First-principles data

crystal	case	method	remark	quadrupole coupling C_Q of ⁶⁷Zn [MHz]
amorphous phase of InGaZnO4 (270 K/ps quench)	Zn atom (bonded to 4 O; 2.46 Å from the defect) at interstitial H (charge -1; as H on metal; nearest metals Ga at 1.6 Å, Zn at 2.3 Å, Zn at 2.5 Å, In at 3.1 Å and Ga at 3.1 Å)	HSE06 on r2SCAN geometries	such values missed their lab check; a learned potential made the glass; usually not the lowest form at this charge	-27.0